Computed values

Task: estimate the rVV10 result for monoclinic Ba2SnI6 (space group C2/m).
Answer: G_VRH 6.16 GPa, polycrystalline Young's modulus (Hill) 16.39 GPa and Voigt-Reuss-Hill Poisson ratio ν_VRH 0.330

Task: estimate the PBEsol result for monoclinic InSbTe3 (space group P21/m).
Answer: G_VRH 10.17 GPa, polycrystalline Young's modulus (Hill) 26.90 GPa, Voigt-Reuss-Hill Poisson ratio ν_VRH 0.322, speed of sound (longitudinal, polycrystalline) 2.491 km s⁻¹, shear sound speed (polycrystalline) 1.275 km s⁻¹ and θ_D^el 132.8 K

Task: estimate the LDA result for rhombohedral Ga2Al2P3Sb (space group R3m).
Answer: G_VRH 43.42 GPa, polycrystalline Young's modulus (Hill) 109.4 GPa, c11 138.4 GPa, c12 47.26 GPa, c13 38.61 GPa and c33 158.9 GPa

Task: estimate the MACE-MPA-0 (machine-learned potential) result for orthorhombic CaLaRuCu (space group Amm2).
Answer: G_VRH 13.68 GPa, polycrystalline Young's modulus (Hill) 37.60 GPa, Voigt-Reuss-Hill Poisson ratio ν_VRH 0.375, speed of sound (longitudinal, polycrystalline) 3.343 km s⁻¹, shear sound speed (polycrystalline) 1.496 km s⁻¹ and θ_D^el 175.8 K

Task: estimate the HSE06 result for tetragonal Al4PNSb2 (space group P-4m2).
Answer: G_VRH 42.76 GPa, polycrystalline Young's modulus (Hill) 108.8 GPa, c11 150.5 GPa, c12 45.64 GPa, c13 56.49 GPa and c33 104.6 GPa

Q: What does PET-MAD-S 1.6 (machine-learned potential) give for monoclinic TiB3N4 (space group Pm)?
A: The G_VRH is 163.0 GPa, the polycrystalline Young's modulus (Hill) is 395.8 GPa, the Voigt-Reuss-Hill Poisson ratio ν_VRH is 0.214, the speed of sound (longitudinal, polycrystalline) is 11.10 km s⁻¹, the shear sound speed (polycrystalline) is 6.698 km s⁻¹ and the θ_D^el is 1112 K.

Q: What does MACE-MPA-0 (machine-learned potential) give for triclinic Zr3Cu2AuGa3Sn3 (space group P-1)?
A: The G_VRH is 43.35 GPa, the polycrystalline Young's modulus (Hill) is 114.2 GPa, the highest Gamma-point phonon wavenumber of the calculated cell is 205.3 1/cm, the formation energy referenced to the Pmmm phases of ZrAuGaSn and ZrCuGaSn is 7.346 meV/atom, the Voigt-Reuss-Hill Poisson ratio ν_VRH is 0.317 and the speed of sound (longitudinal, polycrystalline) is 4.328 km s⁻¹.

Q: What does Stillinger-Weber (force field) give for tetragonal Cd2ZnSe2Te (space group I-4m2)?
A: The G_VRH is 23.90 GPa, the polycrystalline Young's modulus (Hill) is 62.14 GPa, the c11 is 85.57 GPa, the c12 is 30.55 GPa, the c13 is 39.06 GPa and the c33 is 77.86 GPa.

Q: What does PET-OMAD-S (machine-learned potential) give for orthorhombic BaCaSnBi (space group Pmmm)?
A: The G_VRH is 22.09 GPa, the polycrystalline Young's modulus (Hill) is 54.50 GPa, the Voigt-Reuss-Hill Poisson ratio ν_VRH is 0.234, the speed of sound (longitudinal, polycrystalline) is 3.139 km s⁻¹, the shear sound speed (polycrystalline) is 1.850 km s⁻¹ and the θ_D^el is 191.3 K.

Task: estimate the PET-OMat-S (machine-learned potential) result for tetragonal AgHfSb (space group P4/nmm) (remark: doubtful: it relaxed to a cell whose proportions differ from the given one's by over 8%).
Answer: G_VRH 19.46 GPa, polycrystalline Young's modulus (Hill) 53.36 GPa, c11 88.01 GPa, c12 49.48 GPa, c13 56.00 GPa and c33 137.0 GPa

Q: What does PET-OMAD-S+D3(BJ) (machine-learned potential) give for trigonal MgZn2Se3 (space group P31m)?
A: The G_VRH is 19.97 GPa, the polycrystalline Young's modulus (Hill) is 53.98 GPa, the c11 is 89.06 GPa, the c12 is 50.40 GPa, the c13 is 40.28 GPa and the c33 is 104.1 GPa.

Task: estimate the MACE-MPA-0 (machine-learned potential) result for trigonal Ti3VC2Ga2 (space group P3m1).
Answer: G_VRH 93.92 GPa, polycrystalline Young's modulus (Hill) 233.8 GPa, c11 280.0 GPa, c12 95.22 GPa, c13 93.85 GPa and c33 249.0 GPa

Task: estimate the PBEsol result for BaMgIn2 (space group Fm-3m).
Answer: G_VRH 6.17 GPa, polycrystalline Young's modulus (Hill) 17.51 GPa, c11 54.15 GPa, c12 26.19 GPa, c44 3.31 GPa and Voigt-Reuss-Hill Poisson ratio ν_VRH 0.418

Q: What does HSE06 give for tetragonal LaRu2Al2 (space group I4/mmm) (remark: doubtful: the cell is unstable against strain in DFT)?
A: The G_VRH is 37.80 GPa, the polycrystalline Young's modulus (Hill) is 100.9 GPa, the c11 is 183.0 GPa, the c12 is 123.5 GPa, the c13 is 40.11 GPa and the c33 is 163.6 GPa.

Q: What does MACE-MPA-0 (machine-learned potential) give for monoclinic calcium metaniobate (space group C2/m)?
A: The G_VRH is 45.80 GPa, the polycrystalline Young's modulus (Hill) is 117.6 GPa, the Voigt-Reuss-Hill Poisson ratio ν_VRH is 0.283, the speed of sound (longitudinal, polycrystalline) is 6.058 km s⁻¹, the shear sound speed (polycrystalline) is 3.331 km s⁻¹ and the θ_D^el is 454.5 K.

Task: estimate the PET-OMat-S+D3(BJ) (machine-learned potential) result for rhombohedral AlGaSSe2 (space group R3m).
Answer: G_VRH 23.75 GPa, polycrystalline Young's modulus (Hill) 59.92 GPa, c11 115.9 GPa, c12 34.81 GPa, c13 9.05 GPa and c33 63.92 GPa